Simulation summary

- PtPdSi2 [Pmc21], +1% (001) biaxial strain: DFT-PBEsol lattice constant a 3.576 Å, lattice constant b 6.070 Å, lattice constant c 5.507 Å, density 9.937 g/cm³, mean distance to the nearest neighbour 2.427 Å, shortest distance from Pt to its first shell of neighbours 2.415 Å